{"formula": "Sn3Si2", "sg": "R-3m", "xc": "vdW-DF3-opt1", "volume [Å³ per atom]": 29}
{"formula": "CrMgRbCl6", "sg": "P312", "case": "on the lattice of RbMgCrBr6", "xc": "GGA-PBEsol", "net moment [μB per atom]": 0.3}
{"formula": "Ga2B3NAs4", "sg": "R3m", "case": "on the lattice of Ga2B3NP4", "xc": "r2SCAN-L", "density of states within about 0.2 eV of the Fermi level [states/eV per atom]": 0.099}
{"formula": "fcc argon", "case": "at 1.5 GPa", "experiment": "Ar (solid, Fm-3m) at ambient pressure: electron mass = 0.45 m_e (from Wannier series of methyl iodide impurity, impurity absorption spectra)", "xc": "LDA", "mean electron mass [electron masses]": 0.46}